1. BaIrGa2 (Cmcm): SevenNet-0 (machine-learned potential) (remark: doubtful: it relaxed to a cell whose proportions differ from the given one's by over 8%) average volume per atom 23 Å³/atom
2. Pt7Pd (Fm-3m), +2.25% biaxial strain parallel to (001), zero out-of-plane strain: LAK computed energy gap 0.0 eV
3. orthorhombic perovskite CaVO3, under 2 GPa pressure: DFT-r2SCAN maximum first-shell bond length around calcium 2.611 Å, (V − V0)/V0 -1.000 %
4. Co2PdFe9 (P4/mmm): SCAN+rVV10 (remark: doubtful: it includes the strain energy of another functional's geometry) E_form -0.1 eV atom⁻¹
5. MgPdRuGe2 (I-4m2): DFT-PBEsol E_form -0.3 eV atom⁻¹
6. Fe4Ir2GaSi (P-4m2): optB86b-vdW (remark: doubtful: it includes the strain energy of another functional's geometry) E_form -0.3 eV atom⁻¹
7. FeSnAl (I4mm), on the lattice of FeGaAl: r2SCAN+SOC N(E) within ~0.2 eV of EF 0.137 states/eV per atom, maximum site-projected spin moment 1.192 μ_B, largest orbital moment magnitude on any atom 0.027 μ_B
8. ordered HfS0.2Se1.8 (P3m1): rVV10 lowest ω_opt(Γ) (< 0 if imaginary) 12.30 cm-1
9. CsKNa2Te2 (I-4m2): rSCAN (remark: doubtful: it includes the strain energy of another functional's geometry) energy relative to the P4mm ordering -4.319 meV/atom
10. Al4PAsSb2 (I-42m): DFT-HSE06 (remark: doubtful: it includes the strain energy of another functional's geometry) E_form -0.4 eV atom⁻¹
11. Pb4GeSe4Te (R3m): PET-OMAD-S (machine-learned potential) E_form -0.4 eV atom⁻¹
12. Ge2H8N2 (P2_1/c): r2SCAN+D3(BJ) effective mass of electrons 0.65 m_e